Crystal & Space group & Case & Functional & Remark & Surface energy γ [J/m²] \\
\hline
ordered InP₀.₅Sb₀.₅ & P3m1, trigonal & (11-20)-oriented surface, 8.7 Å thick film & r2SCAN+rVV10 & doubtful: it includes the strain energy of another functional's geometry & 0.49 \\
YLuO3 & P3m1 & (11-20) surface, 5.5 Å film & MACE-MPA-0 (machine-learned potential) & - & 1.46 \\